Computed values

formula & space group & method & shear modulus [GPa] & Young's modulus [GPa] \\
\hline
Mn6CoIr2 & C2/m & r²SCAN & 81 & 205 \\
Fe$_{11}$O$_{16}$ & Cmc2$_1$ & r2SCAN+U & 68 & 180 \\
Fe$_3$CoRh$_4$ & Im-3m & r²SCAN & 96 & 251 \\
Y$_3$Cu$_4$ & R-3 & r²SCAN & 25 & 68 \\
AgInS2 & R3m & r²SCAN & 18 & 49 \\
Mn$_4$CoIr$_3$ & P6$_3$/mmc & r²SCAN & 98 & 249 \\
MnFeF5 & C2/c & r2SCAN+U & 31 & 84 \\
Cd$_2$Zn$_5$Fe$_2$S$_{10}$ & P2$_1$ & r2SCAN+rVV10 & 23 & 60 \\
merenskyite (PdTe$_2$) & - & r²SCAN & 22 & 58 \\
chalcopyrite BeGeN$_2$ & - & r²SCAN & 155 & 373 \\
Na$_3$Sn & Fm-3m & r²SCAN & 7 & 18 \\
CuFeInO4 & P2/m & r2SCAN+U & 57 & 153 \\
Li$_3$MnAl$_2$NbO$_7$ & P3m1 & r2SCAN+U & 91 & 228 \\
Mn$_4$Ni$_4$SbAs$_3$ & P-43m & r²SCAN & 50 & 133 \\
Mn$_2$Pd & Cmmm & r²SCAN & 59 & 153 \\
CaCuCoF$_7$ & Imma & r2SCAN+U & 37 & 94 \\